{"formula": "non-polar orthorhombic (Pbcn) ZrO2 with La on 6.25% of the cation sites and Cl on 3.12% of the anion sites", "case": "stress-free, one quasi-random Zr30La2O62Cl2 cell", "xc": "r2SCAN+rVV10", "mean atomic charge of La from Bader analysis [e]": 2.17, "mean atomic charge of Zr from Bader analysis [e]": 2.68, "mean atomic charge of O from Bader analysis [e]": -1.34, "mean atomic charge of Cl from Bader analysis [e]": -0.72}
{"formula": "polar o-ZrO2 with 6.25% of the cations replaced by La and 1.56% of the O sites left vacant as compensation", "case": "Zr30La2O63 SQS supercell, one configuration, matched to the polar phase's (111) plane at 0% biaxial strain, own lowest-energy orientation", "xc": "r2SCAN+rVV10", "mean atomic charge of La from Bader analysis [e]": 2.14, "mean atomic charge of Zr from Bader analysis [e]": 2.68, "mean atomic charge of O from Bader analysis [e]": -1.35}